1. PtVCSn in P3m1, #156, pressurized to 12 GPa: GGA-PBE density of states within about 0.2 eV of the Fermi level 0.601 states/eV per atom
2. Cu6Ir3Pt in P-6m2, #187, (0001) plane strained biaxially by +2.4%: AM05 density of states within about 0.2 eV of the Fermi level 1.006 states/eV per atom
3. HgTiNSb in P3m1, #156: GGA-PBEsol (remark: doubtful) density of states within about 0.2 eV of the Fermi level 0.144 states/eV per atom
4. Nb3Sn in Pm-3n, #223, cell parameters taken from Nb3Ge: r²SCAN density of states within about 0.2 eV of the Fermi level 1.290 states/eV per atom